DFT results

Formula & Space group & Case & Method & Remark & Average DOS within approximately ±0.4 eV of the Fermi level [states/eV per atom] \\
\hline
triclinic YCu11Zn & P-1 & neutral Cu vacancy (V_Cu) (next to 10 Cu), 26-atom cell & r²SCAN+SOC & - & 0.358 \\
monoclinic Ca3MgPd8 & Cm & neutral Mg on the Pd site (Mg_Pd) (site 3 of 4), 36-atom cell & r2SCAN & - & 0.447 \\
orthorhombic NbNiSi & Imma & neutral Ni vacancy (V_Ni), 36-atom cell & HISS & - & 0.433 \\
Mg2Au3Bi & P4/mmm & As substituting for Bi, 1 in 4 & HSE06 & doubtful: it relaxed to a cell whose proportions differ from the given one's by over 8% & 0.341 \\
tetragonal TaPd2Cu & I4/mmm & - & HISS & - & 0.402 \\
monoclinic SrRh2As2 & P21/c & substitutional Y on the Sr site (Y_Sr), 1 in 8 & r²SCAN-L & - & 0.467 \\
hexagonal Mg2Al3B10 & P6/mmm & - & LDA & - & 0.105 \\
PdSn2 & Fm-3m & neutral Pd-on-Sn antisite, 24-atom cell & PBEsol & doubtful & 0.442 \\